TiAlN2 (I4_1/amd, #141), vacancy-mediated migration of Ni, ordered compound, not a random alloy, X_N–V_N pair (X = migrating atom) / r2SCAN / q_Bader(Ni) at the transition state -1.46 e / local magnetic moment on Ni in the transition state 0.01 Bohr magnetons / relaxation volume at the saddle point 15.2 Å³ / closest Ni-N contact in the saddle-point configuration 1.83 angstrom / closest Ni-Ti contact in the saddle-point configuration 2.17 angstrom / closest Ni-Al contact in the saddle-point configuration 2.21 angstrom
Ge (Fd-3m, #227), interstitial Ni at the extrinsic stacking fault on (111), q = 0 / r2SCAN (VASP) / QTAIM charge q(Ni) on the minimum-energy site in or adjoining the fault -0.1 e / minimum Ni–Ge separation for the most stable site at or adjacent to the fault 2.323 angstrom / Bader charge on Ni in the bulk-like region far from the fault -0.1 e / distance from Ni to its nearest Ge neighbor in the bulk-like region far from the fault 2.406 angstrom / relaxation volume far from the fault 7.3 Å³
clean NiSi(010) slab (Miller indices referred to the Pnma cell with b shortest), surface Ni atom (bonded to H and 4 Si, and to Si of the adsorbate; 0.2 Å above the adsorbate-free surface's top heavy atom) beside reacted trisilylamine (split into H7NSi3 (on Ni and Si), H (on Si) and H (on Ni)), at a coverage of 0.89/nm² / r2SCAN on r2SCAN+rVV10 geometries (remark: the thin slab distorts; the surface is metastable, as it has a lower form; other products may be lower) / ground-state QTAIM charge of Ni -0.51 e / Ni Bader charge (core-hole state, incl. hole charge) -0.15 e
Mo2C (Pbcn), Ni migration by the interstitial mechanism, axes a < c < b / r2SCAN / net atomic charge of Ni from Bader analysis, lowest-energy state -0.45 e / local magnetic moment on Ni in the most stable configuration 0.0 Bohr magnetons / ground-state relaxation volume 11.2 Å³ / nearest nickel-carbon separation in the lowest-energy state 2.05 angstrom / nearest nickel-molybdenum separation in the lowest-energy state 2.29 angstrom
ZrB2 (P6/mmm, #191), Ni_i diffusion / r2SCAN / q_Bader(Ni) at the transition state -0.54 e / local magnetic moment on Ni in the transition state 0.0 Bohr magnetons / relaxation volume at the saddle point 16.9 Å³ / closest Ni-B contact in the saddle-point configuration 1.80 angstrom / closest Ni-Zr contact in the saddle-point configuration 2.11 angstrom
clean NiAl(110), surface Ni atom (bonded to 6 Al and 4 Ni, and to Hf of the adsorbate; 0.2 Å below the adsorbate-free surface's top heavy atom) beside intact adsorbed HfCl4, at a coverage of 1.08/nm² / r2SCAN on r2SCAN+rVV10 geometries / ground-state QTAIM charge of Ni -2.20 e / Ni Bader charge (core-hole state, incl. hole charge) -1.52 e
one Ni atom on free-standing monolayer h-BN with a single B vacancy whose 3 rim atoms are replaced by O, adsorbed state, relaxed / r2SCAN+rVV10 / QTAIM charge of Ni 0.05 e / Hirshfeld spin population of Ni, N↑ − N↓ 1.83 Bohr magnetons / total magnetic moment 2 Bohr magnetons / shortest Ni-O distance 2.14 angstrom
WC (P-6m2, #187), vacancy-mediated migration of Ni, substitutional on the W site, paired with V_W / r2SCAN / net atomic charge of Ni from Bader analysis, lowest-energy state 0.50 e / local magnetic moment on Ni in the most stable configuration 0.0 Bohr magnetons / ground-state relaxation volume -3.9 Å³ / nearest nickel-carbon separation in the lowest-energy state 2.05 angstrom
TaC (Fm-3m, #225), Ni interstitial / r2SCAN / q_Bader(Ni) 0.02 e / local magnetic moment on Ni 0.0 Bohr magnetons / defect relaxation volume 14.9 Å³ / minimum Ni-C distance 1.95 angstrom / minimum Ni-Ta distance 2.27 angstrom
one Ni atom on free-standing pristine monolayer 1T-PtSe2, where it lands / r2SCAN+rVV10 / QTAIM charge of Ni 0.39 e / Hirshfeld spin population of Ni, N↑ − N↓ 0.00 Bohr magnetons / total magnetic moment 0 Bohr magnetons / shortest Ni-Se distance 2.25 angstrom / shortest Ni-Pt distance 2.60 angstrom
one Ni atom on free-standing graphene bearing a double vacancy with 4 rim substitutions alternating between N and O, adsorbed state, relaxed / r2SCAN+rVV10 / QTAIM charge of Ni 0.84 e / shortest Ni-N distance 1.88 angstrom / shortest Ni-O distance 1.97 angstrom
Ta4N3 (I4/mmm), interstitial Ni, an ordered alloy / r2SCAN / q_Bader(Ni) -1.40 e / local magnetic moment on Ni 0.0 Bohr magnetons / defect relaxation volume 10.6 Å³ / minimum Ni-Ta distance 2.25 angstrom
Al3Sc (Pm-3m, #221), Ni on Al's site at the superlattice intrinsic stacking fault on (111), rigid-body shift (1/3)[-1-12] / r2SCAN / Bader charge on Ni at the site closest to the fault plane -1.34 e / d_min(Ni–X) at the site nearest the fault plane, X = any neighboring atom 2.604 angstrom / Bader charge on Ni in the bulk-like region far from the fault -1.17 e / distance between Ni and its closest neighboring atom, far from the fault 2.765 angstrom / relaxation volume far from the fault -6.1 Å³
Ta2N (P-31m), interstitial Ni / r2SCAN / q_Bader(Ni) -1.16 e / local magnetic moment on Ni 0.0 Bohr magnetons / defect relaxation volume 10.6 Å³ / minimum Ni-Ta distance 2.32 angstrom / minimum Ni-N distance 2.56 angstrom
Ni interstitial in carbon-doped oxide (SiCOH) with CH3:Si = 2:3, in the -1 charge state, mean over the most stable site of each cell / r2SCAN (remark: the glass is a bond-switching model) / QTAIM charge of Ni 0.20 e / total magnetic moment 1 Bohr magnetons